DFT results

Within DFT (r2SCAN), C located at the Σ5 (001) twist grain boundary of fcc Ir (solute coverage of one atom per 0.74 nm²) (remark: not checked against measurements) is found to have a surface segregation energy from an interstitial site in bulk Ir, solute at its most stable site on either fracture surface (negative if bound) of -3.02 eV.